Simulation summary

According to r²SCAN + SOC, C18H12ClN5 (P-1, triclinic) has a SOC-induced valence-band spin splitting of 0.00 meV, a valence-band spin-splitting coefficient α of 0.00 eV Å, a SOC-induced conduction-band spin splitting of 0.00 meV and a spin-splitting parameter α of the conduction band of 0.00 eV Å.